At the RPA@PBEsol level, Mn₂MoN in P6̄m2, no. 187 (remark: doubtful: it includes the strain energy of another functional's geometry) shows a formation energy from the elements of -0.07 eV atom⁻¹.
At the HSE06 hybrid DFT level, BiNbO₄ in Cmcm, no. 63 shows an optical transition energy (median) of 8.024 eV.
According to DFT (PBEsol), Mg₂Fe₃Ga in R3̄m, no. 166 has a volume per atom of 14.0 Å³ per atom.
At the DFT (PBEsol) level, HgInAs in C2/m, no. 12 (under uniaxial strain of -1.2% in the [001] direction) shows a d_max from As to its first coordination shell of 3.148 angstrom and an average Poisson strain of 0.417 %.
At the r2SCAN meta-GGA level, Co₇PdNi₂ in P3m1, no. 156 shows a magnetic moment of 1.45 μB per atom.
According to DFT-LDA, Ca₂MoO₅ in C2, no. 5 (biaxially strained by -0.75% in the (001) plane) has a computed band gap of 3.03 eV.
According to LDA+SOC, HgO in I4/mmm has a density of states N(E) averaged over approximately EF ± 0.2 eV of 0.369 states/eV per atom and a Fermi-surface average of vF of 3.188 10⁵ m/s.
According to TASK, BaZrV₂O₈ in P3̄m1, no. 164 has a threshold energy for strong absorption (10 per micrometer) of 4.302 eV, a R(589 nm) of 10.91 %, a refractive index at 589 nm of 1.987, a k at 589 nm of 0.000, a refractive index at 193 nm of 1.765 and a k at 193 nm of 1.140.